First-principles data

sapphire (Al2O3), magnesium–calcium defect pair (Mg_{Al}–Ca_{Al}), in its lowest form at each charge by HSE06 (remark: the supercell may bias an open shell's anisotropy; not checked against measurements) → lowest principal value of the elastic dipole tensor for q = -1, E_F = E_VBM (positive = expansive) 17.1 eV, median eigenvalue of P_ij for q = -1 and E_F = E_v (positive = lattice expansion) 28.4 eV, largest principal value of the elastic dipole tensor in charge state -1 with the Fermi level at the VBM (positive for lattice expansion) 35.2 eV